{"formula": "P21/c-phase Hf0.5Zr0.5O2 with 12.5% of the cation sites taken by Nb and 6.25% of the anion sites taken by N", "case": "0 GPa, Hf14Zr14Nb4O60N4 quasirandom supercell, single configuration", "xc": "r2SCAN+rVV10", "mean Bader charge of Nb [e]": 2.76, "mean Bader charge of Hf [e]": 2.71, "mean Bader charge of Zr [e]": 2.67, "mean Bader charge of O [e]": -1.34, "mean Bader charge of N [e]": -1.57}
{"formula": "tetragonal (P42/nmc) ZrO2 with Ba on 3.12% of the cation sites and Nb on 6.25% of the cation sites", "case": "stress-free, one quasi-random Zr29Nb2BaO64 cell", "xc": "r2SCAN+rVV10", "remark": "the tetragonal cell is distorted, and is tetragonal only on average", "mean Bader charge of Nb [e]": 2.84, "mean Bader charge of Zr [e]": 2.70, "mean Bader charge of Ba [e]": 1.54, "mean Bader charge of O [e]": -1.33}